First-principles data

We ran r²SCAN+rVV10 on hexagonal BaGeSb in P-6m2, hexagonal and found that its DOS at E_F is 0.43 per eV per atom. When cubic samarium rhodium carbide SmRh3C in Pm-3m, cubic is calculated with r2SCAN, the DOS at E_F is 0.12 per eV per atom. We ran r2SCAN on tetragonal Sc5Ni2Bi intermetallic in I4/mcm, tetragonal and found that its DOS at E_F is 0.88 per eV per atom. We ran r2SCAN on tetragonal lanthanum rhodium antimonide La2Rh2Sb in P4/mbm, tetragonal and found that its DOS at E_F is 0.65 per eV per atom. We ran r2SCAN on orthorhombic magnesium hafnium nitride MgHf3N in Cmcm, orthorhombic and found that its DOS at E_F is 0.52 per eV per atom. We ran r2SCAN on tetragonal magnesium rhodium silicide Mg2RhSi2 in P4/mbm, tetragonal and found that its DOS at E_F is 0.17 per eV per atom. We ran r2SCAN on tetragonal TaRhAu2 intermetallic in I-4m2, tetragonal and found that its DOS at E_F is 0.53 per eV per atom. We ran r2SCAN on La5Mg3 in P4/mmm and found that its DOS at E_F is 0.89 per eV per atom. When rhombohedral Y2Co5Ga2 intermetallic in R-3m, rhombohedral is calculated with r2SCAN, the DOS at E_F is 0.60 per eV per atom. We ran r2SCAN on rhombohedral titanium tin sulfide TiSnS2 in R-3m, rhombohedral and found that its DOS at E_F is 0.57 per eV per atom. We ran r2SCAN on Rb2Cd3ScF12 in R-3m and found that its DOS at E_F is 0.13 per eV per atom. When CaY4Mg5 in P4/mmm is calculated with r2SCAN, the DOS at E_F is 0.85 per eV per atom.